First-principles data

According to transition-state theory on r²SCAN+rVV10, tetrakis(dimethylamido)hafnium adsorbed on a full inhibitor layer of 1,3-dimethylimidazol-2-ylidene (bound by IMe → C5H7N2* + ½ H2; 3.4 per nm²) on W (110), bare (supercell area 1.48 nm², p_gas = 10 Pa) (remark: not checked against measurements; with estimated vibrations) has a log10 of the equilibrium fractional coverage by the intact molecule, ignoring reactions (250 °C) of -8.9. At the transition-state theory on HSE06-D3(BJ)//r²SCAN+rVV10 level, (ethylcyclopentadienyl)(pyrrolyl)ruthenium adsorbed on a full inhibitor layer of bis(dimethylamino)dimethylsilane (bound by SiMe2(NMe2)2 + H* → SiC4H12N* + C2H7N; 0.7 per nm²) on methylated amorphous SiO2 as a model for SiOCH, with 2.8 Si–CH3 nm⁻² and 1.4 OH nm⁻² (supercell area 1.45 nm², p_gas = 10 Pa) (remark: not checked against measurements; one patch of a glass that a learned potential made; the slab may have a lower form; with estimated vibrations) shows a log10 of the equilibrium fractional coverage by the intact molecule, ignoring reactions (250 °C) of -7.2.